Computed values

According to PBE, ZnSiO3 (zinc metasilicate) in No. 155 (+1.5% uniaxial strain along [11-20]) has an electron band mass of 0.32 m0.
At the PET-OMAD-S (machine-learned potential) level, SnZnTi6 in No. 187 shows a ΔE_f of -0.21 eV atom⁻¹.
According to LDA, DyKS2 in No. 166 has a DOS near E_F (about ±0.2 eV) of 3.690 states/eV per atom, a mean Fermi velocity ⟨v_F⟩ of 0.176 10⁵ m/s, a spin polarization near the Fermi level of -100 % and a maximum local spin moment of 4.807 μB.
According to PBE, TiTa2C3 in No. 164 (-3.6% uniaxial strain along [0001]) has a strain averaged over the two transverse directions of 0.900 %.
At the RPBE level, SnCdSe2 in No. 129 shows a DOS near E_F (about ±0.2 eV) of 0.236 states/eV per atom.
At the WC level, NiFe3B2 in No. 42 shows a DOS near E_F (about ±0.2 eV) of 0.882 states/eV per atom, a spin polarization near the Fermi level of -16.70 % and a maximum local spin moment of 1.777 μB.
At the HSE06@PBE level, ZnPdO2 in Pmna (-2% biaxial strain in the (010) plane) shows a calculated energy gap of 2.69 eV.
At the WC level, Cd2AsCl in No. 160 (+1.6% biaxial strain in the (0001) plane) (remark: without LO-TO splitting) shows a highest-frequency Γ mode without LO–TO splitting of 208 cm^-1.